Computed values

[rev-vdW-DF2] hcp MoH (remark: not checked against measurements): Gibbs formation energy at 200 °C under 1 bar H2, from solid Mo, harmonic phonons = 0.143 eV/atom, Gibbs formation energy at 300 °C under 1 bar H2, from solid Mo, harmonic phonons = 0.176 eV/atom, Gibbs formation energy at 400 °C under 1 bar H2, from solid Mo, harmonic phonons = 0.208 eV/atom